Calculated properties

The (11-20) surface of Mg2YPd4Al (R-3m) (9.0 Å film) was studied in PBEsol, where its WF equals 3.94 eV.
HfZr2C3 (I4/mmm) was studied in PBEsol, where its mean atomic volume equals 12.6 Å³/atom.
Within HSE06, Br2Sr2Te (P-3m1) is found to have a calculated Eg (direct) of 4.012 eV.
EuHgSnS4 (Ama2) was studied in r2SCAN, where its electronic density of states near the Fermi level (within about 0.4 eV) equals 1.194 states/eV per atom, its spin polarization near the Fermi level equals 93.09 % and its largest on-site spin moment equals 6.877 μB.
Within PBEsol, Au2HfZr3 (P4mm) is found to have a lowest zone-center optical phonon frequency (negative if imaginary) of 58.76 1/cm.
Within PET-OMat-S (machine-learned potential), the neutral point defect Zr(Al) (next to 5 Al, 8 Cu and 1 Zr) in Al5Cu7Zr (Cm) (26 atoms per supercell, pure elements as reference) is found to have a formation enthalpy of 0.59 eV.
Mg5O6V (C2/m) was studied in r2SCAN, where its formation energy equals -2.83 eV atom⁻¹.
Within mTASK, the point defect Sb(Te) (site 5 of 6) in MgTe6Zn5 (P3m1) (1-in-18 replacement) (remark: doubtful) is found to have a net magnetic moment of the simulation cell (spin only) of 0.435 μB and a largest on-site spin moment of 0.080 μB.
CdHgMgS4Zn (I-4) was studied in HSE06, where its calculated Eg equals 2.36 eV.
Within HSE06@PBE, a MgS3Zn2(100) slab (I-4m2) (7.7-Å-thick slab) is found to have a calculated Eg (direct) of 3.860 eV.
A neutral Co-on-Ti antisite (next to 10 Al and 2 Co) in Ti3CoAl8 (P2/m) (24-atom cell) was studied in r2SCAN, where its electronic density of states near the Fermi level (within about 0.4 eV) equals 0.494 states/eV per atom.
an AgSSrTe2Y(010) slab (Cmcm) (21.4-Å-thick slab) was studied in HISS, where its electron affinity equals 2.13 eV.